First-principles data

Hf3NbAl2C2 (space group #156), Zn-for-Al substitution (Zn_Al) (next to 6 Al, 3 Hf and 3 Nb), 1 in 8 by PET-OMat-S (machine-learned potential) -> substitutional energy 0.66 eV